r²SCAN+rVV10 run on Mo(110), with half a layer of O in threefold hollows (2×1), etch step HF(g) → F (on 2 Mo) + H (on 1 O) (HF splitting its H-F bond, starting over Mo and O), 1.12 nm^2 surface supercell finished: fluorine-hydrogen distance in the transition-state geometry, for the bond that breaks = 1.11 Å, ν_imag of the transition state (lower bound) = 432 1/cm
r²SCAN+rVV10 run on silicon (110) passivated with hydrogen except at the sites involved, reaction F* + H* → HF(g) (recombinative desorption) at two bonded surface atoms (Si-F and Ge-H), slab area 1.25 nm² per cell finished: TS bond length of the new F-H bond = 1.11 Å, saddle-point distance R(Ge···H) of the bond broken in the reaction = 1.97 Å, saddle-point distance R(Si···F) of the bond broken in the reaction = 1.91 Å, transition-state ν_imag (lower bound) = 672 1/cm
r²SCAN+rVV10 run on uncovered Cu(110) surface, etch step HF(g) → F (on 2 Cu) + H (on 3 Cu) (HF breaking its H-F bond), 1.08 nm^2 surface supercell finished: fluorine-hydrogen distance in the transition-state geometry, for the bond that breaks = 1.28 Å, ν_imag of the transition state (lower bound) = 1230 1/cm
r²SCAN+rVV10 run on uncovered W(110) surface, etch step HF(g) → F (on 1 W) + H (on 2 W) (HF breaking its H-F bond), 1.13 nm^2 surface supercell finished: fluorine-hydrogen distance in the transition-state geometry, for the bond that breaks = 1.14 Å, ν_imag of the transition state (lower bound) = 898 1/cm